Computed values

Formula	System	Method	Additional inter-reactant W–Al bond distance [Å]	Mayer bond order of the additional W–Al bond between the two reactants	Additional inter-reactant W–H bond distance [Å]	Mayer bond order of the additional W–H bond between the two reactants	Additional inter-reactant Cl–Al bond distance [Å]	Mayer bond order of the additional Cl–Al bond between the two reactants
post-reaction complex of the ligand exchange WCl₅ + AlH₃ → WHCl₄ + AlH₂Cl in the gas phase	doublet	ωB97X-V	2.99	0.25	1.77	0.60	2.22	0.80